Simulation summary

Ti4VN4(001) surface (space group I4/m, #87), 8.4 Å thick / r²SCAN / surface energy: 1.66 J/m²
Y3Ru2Au (space group P4/mmm), (110) surface, 4.8 Å film / r²SCAN / surface energy: 1.27 J/m²
Nb3Al2(100) surface (space group P4/mbm, #127), 7.0 Å thick / r²SCAN / surface energy: 2.62 J/m²
Zr2Ni4ZnAl (space group P-3m1), (10-10) surface, 14.1 Å film / HISS (remark: doubtful: it includes the strain energy of another functional's geometry) / surface energy: 2.41 J/m²